Calculated properties

PET-MAD-S 1.6+D3(BJ) (machine-learned potential) predicts that SnPb2Cd2S5 in Cm has a cell volume per atom of 23.4 Å³/atom. r2SCAN meta-GGA predicts that PbTaNbV2O11 in R3m (remark: doubtful: the cell and its end members may not have kept one structure) has a mixing energy relative to PbTa2V2O11 and PbNb2V2O11 in the R-3m structure of -1.336 meV per atom. r2SCAN meta-GGA predicts that a (11-20) slab of PbSnTe2 in R-3m (d_slab = 6.7 Å) has a surface energy per unit area of 0.46 J/m2. r2SCAN+rVV10 predicts that the (001) surface of ZrNiGe in P4/nmm (12.8 Å film) has a surface energy per unit area of 1.76 J/m2. MS-PBEl gives the (10-10) surface of Sc2C in P-3m1 (8.5 Å film) a DOS within ~0.2 eV of EF of 1.018 states/eV per atom. MACE-MPA-0+D3(BJ) (machine-learned potential) gives NaTaOCl4 in C2/m a formation energy of -1.96 eV/atom. DFT (PBEsol) predicts that a (11-20) slab of Ba2AuP in R-3m (d_slab = 13.9 Å) has a surface energy per unit area of 0.61 J/m2. DFT (PBEsol) predicts that a neutral Hf vacancy defect (VHf) in Be2Hf in P6/mmm (supercell size: 36 atoms, chemical potential limit: Hf-rich) has an E_f of 4.66 eV. r2SCAN meta-GGA predicts that a (001) film of silver nickel oxide (~7 Å thick, indexed on the ordered crystal's axes) has a highest spin moment of any atom of 0.919 μB. HSE06 hybrid DFT gives substitutional Pt on the Zn site (PtZn) in stannite Cu2ZnSiTe4 (site fraction 1/4) a theoretical largest eigenvalue gap in the neighborhood of the Fermi level of 0.516 eV and a theoretical energy of the lowest unoccupied state relative to the highest occupied state of 0.000 eV. As measured, undoped Cu2ZnSiTe4 (stannite, I-42m) has a band gap of 1.47 eV (300 K, direct). r2SCAN meta-GGA predicts that substitutional Hf on the Zr site (HfZr) (13-fold site) in Zr6ZnN in P-1 (site fraction 1/18) has an energy of substitution of 0.05 eV. r2SCAN meta-GGA predicts that a (10-10) slab of RhCo in P-3m1 (d_slab = 4.5 Å) (remark: doubtful: this method may have relaxed the cell to another structure than the given one) has a total magnetic moment per atom of 1.58 μ_B/atom. DFT (PBEsol) gives a neutral Co-on-Pd antisite in PdPtCo2Ge2 in P4mm (24-atom cell, from the pure elements) an E_f of 1.00 eV. rVV10 gives a sheet of molybdenum dioxydichloride in Cc (2L) a conduction band minimum below the vacuum level of 6.04 eV. DFT (PBEsol) gives substitutional Be on the Cr site (BeCr) in A15 Cr3Rh in Pm-3n (site fraction 1/24) (remark: doubtful: the cells may differ in a second way, such as a distortion that only some of them made, so their differences needn't come from the stated change) an energy of substitution of -0.15 eV. vdW-DF3-opt1 gives a neutral Au vacancy (12-fold site) in Au6Cu in P4/mmm (28-atom cell, Cu-rich) (remark: doubtful: it includes the strain energy of another functional's geometry) an E_f of 0.77 eV. DFT-LDA gives a (0 1 0) slab of ordered In0.6Ga0.4P in Imm2 (d_slab = 10.1 Å) an ionisation energy of 5.18 eV. HISS gives a (1 1 1) slab of Ti2Rh6B in Fm-3m (d_slab = 13.5 Å) a theoretical bandgap of 0.00 eV. DFT (PBEsol) gives In substituting for Sn in CuSnBi in F-43m (1 in 8) (remark: doubtful) an energy of substitution of -0.21 eV. r2SCAN meta-GGA gives a (110) film of Y4PtIn3 (about 10 Å thick (on the ordered crystal's own axes), with La for the outermost Y) a workfunction of 2.65 eV. HSE06 hybrid DFT predicts that a (1 1 0) slab of ordered Hf0.5Zr0.375Ti0.125 in Pmn2_1 (d_slab = 10.6 Å) has a workfunction of 3.55 eV. MACE-MPA-0+D3(BJ) (machine-learned potential) gives a (0 1 0) slab of Ca2ScOsO6 in P2_1/c (d_slab = 5.6 Å) (remark: not the ground state) a surface energy per unit area of 1.68 J/m2. HSE06 hybrid DFT gives Hf5TaC4N2 in P-3m1 a DOS within ~0.4 eV of EF of 0.155 states/eV per atom. HISS gives Y3NiZn2Al3 in P-62m a theoretical bandgap of 0.00 eV.